Calculated properties

crystal & space group & case & theory & result \\
\hline
MnCd$_2$O$_4$ & Pbam, orthorhombic & - & r2SCAN+U & G 58 GPa; Young's modulus 157 GPa \\
GaMn$_2$C MAX phase & - & double counting: fixed, bands: r2scan, kelvin: 600 & r2SCAN+DMFT at 600 K with a fixed double counting & magnetic-ion share of the DMFT DOS at the gap edge where that share is smaller (0 if gapless or if a wide band sets the gap) 0.00 % \\
Fe2BeSi & I4/mmm & - & r²SCAN & V/N 10 Å³/atom \\
AlCo$_2$LaO$_5$ & P$\bar{1}$, triclinic & - & r2SCAN+U & largest site-resolved magnetic moment 2.60 μB; volume magnetization μ$_{0M}$ 0.00 T; energy gain of the FM state over the most stable alternative spin configuration -37 meV per magnetic atom \\
BeFeSi$_2$ & I$\bar{4}$m2, tetragonal & - & r²SCAN & net spin moment 0.0 μ_B/atom \\
MnLi$_2$GeO$_4$ & Pmn2$_1$, orthorhombic & - & r2SCAN+U & bulk modulus K 88 GPa \\
PdNi$_2$Co$_2$As & Cmcm, orthorhombic & - & GGA-PBEsol & calculated band gap E$_g$ 0.0 eV \\
O3-CoNaO$_2$(10$\bar{1}$4) surface & R$\bar{3}$m, rhombohedral & without spin polarization & r²SCAN & ionization energy 3.7 eV \\